Computed values

crystal  symmetry  case  method  result
KSc2Ta7C9  P4/mmm  -  DFT-r2SCAN  shear modulus of elasticity 85 GPa; tensile modulus 212 GPa
YNiF<sub>5</sub>  #15  -  r2SCAN+U  shear modulus of elasticity 39 GPa; tensile modulus 104 GPa
Ba<sub>23</sub>Sr<sub>6</sub>CuO<sub>30</sub>  #1  -  DFT-r2SCAN  E<sub>f</sub> -2.70 eV atom⁻¹
Sr<sub>4</sub>Bi<sub>3</sub>  #220  -  r2SCAN+rVV10  mean E<sub>vac</sub> for a set of vacancies 1.41 eV
InAlSi2Se4S2  I4/mcm  interstitial H  the study of a defect in DD-RSH-CAM (with r2SCAN+rVV10's lattice and size correction)  donor level below the CBM (DD-RSH-CAM) 1.29 eV; E<sub>A</sub> − E<sub>VBM</sub> of the defect (DD-RSH-CAM) 1.06 eV; depth of the deepest CTL from the closest band edge (DD-RSH-CAM functional) 1.06 eV; formation energy of interstitial H⁺ with the Fermi level at the valence band maximum (DD-RSH-CAM, H<sub>2</sub> gas reference) 1.07 eV
Hg3In2Te2O12  Pn-3  -  r2SCAN+rVV10  bulk elastic modulus 169 GPa
KHf3N4  P63mc  no spin  DFT-r2SCAN  E<sub>f</sub> -1.59 eV atom⁻¹
La<sub>15</sub>AuO<sub>24</sub>(111) slab  #87  -  DFT-r2SCAN  E<sub>vac</sub> − E<sub>VBM</sub> 4.95 eV
Ti<sub>2</sub>B  #225  -  DFT-r2SCAN  calculated band gap 0.00 eV
SrGa<sub>2</sub>O<sub>4</sub> (strontium gallate)  #4  -  DD-r2SCANH with spin-orbit coupling  DD-r2SCANH minimum direct gap minus fundamental gap 0.00 eV
Cs<sub>2</sub>AsSe<sub>2</sub>  #12  -  r2SCAN+rVV10  theoretical density 4.31 g/cc; energy above the convex hull of competing phases 32 meV atom⁻¹; cohesion energy 3.02 eV atom⁻¹
monoclinic Ag2HgSnTe2Se2  C2  (110)-oriented surface  r2SCAN+rVV10  surface energy 0.37 J m⁻²
La<sub>5</sub>YSc<sub>4</sub>Al<sub>5</sub>SiO<sub>23</sub>N  #5  -  DFT-HSE06  calculated E<sub>g</sub>^dir 3.65 eV; calculated E<sub>gap</sub> with SO coupling 3.61 eV
CuZnBeAlTe<sub>4</sub>  #82  -  DFT-HSE06  calculated band gap 2.59 eV
hP6-tungsten diboride(20-21) slab  -  -  DFT-r2SCAN  vacuum work function 4.50 eV
Ti<sub>47</sub>VCoGe<sub>47</sub>  #6  -  DFT-r2SCAN  theoretical density 6.29 g/cc; cohesion energy 4.90 eV atom⁻¹; D(E<sub>F</sub>) 0.302 per eV per atom
La2WO6  Ccce  -  DFT-HSE06  calculated band gap 4.58 eV
Pd<sub>3</sub>PtB<sub>2</sub>  #4  -  DFT-r2SCAN  theoretical density 11.58 g/cc; energy above the convex hull of competing phases -5 meV atom⁻¹; cohesion energy 5.36 eV atom⁻¹; D(E<sub>F</sub>) 0.25 per eV per atom
Ir<sub>3</sub>Sn<sub>2</sub>Bi<sub>2</sub>(0001) slab  #164  slab: large  RPBE  RPBE adsorption energy of H 0.05 eV; RPBE adsorption energy of O 1.59 eV; difference in energy of adsorption (H minus O) at the GGA-RPBE level -1.54 eV
CsAg<sub>2</sub>VSeS<sub>3</sub>  #40  -  r2SCAN+rVV10, harmonic  lowest zone-center optical phonon frequency from r2SCAN (imaginary modes shown as negative) 22 cm⁻¹; highest Γ-point phonon frequency without LO-TO splitting (r2SCAN) 430 cm⁻¹; minimum r2SCAN phonon frequency at cell-doubling zone-boundary points (negative if imaginary) -13 cm⁻¹; largest imaginary phonon frequency (r2SCAN, given as negative, 0 if none) -13 cm⁻¹; highest frequency in the r²SCAN phonon dispersion 444 cm⁻¹
GeRuO4  Cmmm  -  DFT-r2SCAN  theoretical density 6.57 g/cc; energy above the convex hull of competing phases 61 meV atom⁻¹; cohesion energy 5.03 eV atom⁻¹
NiPbGe  Cmcm  (010) surface, no spin  DFT-r2SCAN  surface energy 0.28 J m⁻²
Lu4NiAu3Pb4  P-43m  -  DFT-r2SCAN  shear modulus of elasticity 40 GPa; tensile modulus 103 GPa
Y<sub>2</sub>GeTe<sub>4</sub>  #166  -  r2SCAN+D4  magnetic moment 0.00 μB per atom